bare (111) face of copper, reaction [C5HF6O2]* + Hf(NMe2)4 → NMe2* + [C5HF6O2]Hf(NMe2)3* (Hf(NMe2)4 = tetrakis(dimethylamido)hafnium) at a full inhibitor layer of hexafluoroacetylacetone (enol) (bound by Hhfac → C5HO2F6* + ½ H2; 2.7 per nm²), less one molecule per cell,, lateral cell area: 1.48 nm² / rev-vdW-DF2//r²SCAN+rVV10 (remark: not checked against measurements) / reaction energy (from the separated reactants to the adsorbed products) -0.82 eV
CoH* dissociation to Co* and H* on the Si-terminated CoSi2(111) surface / rev-vdW-DF2 (remark: this method puts whole depositions too far uphill) / reaction energy (each species adsorbed separately) -0.14 eV
the reaction CH3NH2* → CH3NH* + H* on Mo(110) / RPBE//rev-vdW-DF2 (remark: not checked against measurements) / reaction energy (each species adsorbed separately) -0.60 eV
amorphous WO3, OH coverage 4.1 nm⁻² (native WOx model), reaction O-H* + RuO4 → O* and (RuO4·H)*, lateral cell area: 1.46 nm² / optB88-vdW//r²SCAN+rVV10 (remark: not checked against measurements; one patch of a glass that a learned potential made) / reaction energy (from the separated reactants to the adsorbed products) 0.41 eV
reaction AlH(EtCp)* → AlH* + (EtCp)* on Al/Co-terminated CoAl(110) / optB88-vdW//rev-vdW-DF2 (remark: this method puts whole depositions too far uphill) / reaction energy (each species adsorbed separately) -0.08 eV
amorphous HfO2 with 6.7 OH per nm², reaction O-H* + SiMe2(NMe2)2 → O-SiMe2(NMe2)* + HNMe2 (SiMe2(NMe2)2 = bis(dimethylamino)dimethylsilane), 1.19 nm² cell / rev-vdW-DF2//r²SCAN+rVV10 (remark: not checked against measurements; one patch of a glass that a learned potential made) / reaction energy (from the separated reactants to the adsorbed products) -1.19 eV
the reaction Ru(cyclo[C(CHCH3)CHCHCHCH])* → Ru* + cyclo[C(CHCH3)CHCHCHCH]* on Al-terminated RuAl(100) / RPBE//rev-vdW-DF2 (remark: this method puts whole depositions too far uphill) / reaction energy (each species adsorbed separately) 0.53 eV
Si(100)-(2×1):H with one H per dimer atom, etch step (*Si)2(*SiH)CH + F2(g) → (*Si)2CHF + *SiHF (F2 breaking the C-Si dimer bond; C in place of the reacting Si atom), periodic slab with a lateral area of 1.18 nm² / rev-vdW-DF2//r²SCAN+rVV10 (remark: not checked against measurements) / reaction energy (from the separated reactants to the product, at the best site found) -6.16 eV